DFT results

Crystal & System & Method & d(O–Si) for the bond to the surface before the kick [Å] & Mean r(O-Si) in the group before the kick [Å] & pre-kick O-H bond length in the group [Å] & Mean r(F-Si) in the group before the kick [Å] & Group Bader charge q$_{Bader}$ before recoil [e] & q(O) of the kicked atom (Bader partitioning, before recoil) [e] \\
\hline
low-cristobalite SiO$_{2}$(101) with F at 4.9 per nm² and 3.7 per nm² of added HF & recoil ejection of OSiF2(OH) from the surface, kick along the outward normal to the group OSiF2(OH) as a whole, which has 1 O-Si bond to the surface and whose O lies 2.60 Å below the highest atom, 1.63 nm² cell at 0 K & r²SCAN & 1.63 & 1.62 & 0.99 & 1.58 & -0.81 & -1.61 \\